Simulation summary

* K$_{3}$BC$_{2}$N$_{2}$ (Cm, No. 8): r²SCAN static dielectric constant κ 7.4
* Cu3PS4 (Pmn21): a calculation of effective masses (r²SCAN on HSE06's structure, without spin-orbit coupling) direction-averaged hole mass 1.10 mₑ, electron density-of-states effective mass 1.74 mₑ, m*$_{e}$ along the lightest axis 0.39 mₑ, maximum directional electron effective mass 2.68 mₑ, splitting between the lowest and next conduction bands at the conduction band minimum 0.38 eV, m*$_{DOS}$,h 1.32 mₑ
* rock salt silver chloride (Fm$\bar{3}$m, No. 225): DD-r²SCANH with spin-orbit coupling minimum direct energy gap less the fundamental gap with the dielectric-dependent hybrid DD-r²SCANH 2.15 eV
* Te$_{7}$O$_{12}$F$_{4}$ (P1, No. 1): r²SCAN total magnetic moment per atom 0.00 μ_B/atom
* NbCl4 (C2/m): r²SCAN+D4 calculated bandgap energy 1.26 eV
* HfZrBI$_{2}$ (P3m1, No. 156): optB86b-vdW crystallographic density D$_{x}$ 7.54 g/cm^3, total DOS at the Fermi energy 0.30 per eV per atom
* Pt3Sn2Se6 (R3m): HSE06 E$_{f}$ -0.51 eV atom⁻¹
* Bi$_{2}$CoAlO$_{6}$ (R3, No. 146): r²SCAN+U average volume per atom 11.1 Å³/atom
* NaAu$_{4}$Hg (F$\bar{4}$3m, No. 216): isotropic Eliashberg theory in PBEsol superconducting transition temperature from isotropic Eliashberg theory 0.1 K
* Tl2Ba2O3 (R-3m): r²SCAN total magnetic moment per atom 0.00 μ_B/atom
* K$_{6}$CdO$_{4}$ (P6$_{3}$mc, No. 186): r²SCAN calculated Kane energy at the minimum direct band gap 2.44 eV
* KNaSbF$_{7}$ (P3, No. 143): r²SCAN+rVV10 total magnetic moment per atom 0.00 μ_B/atom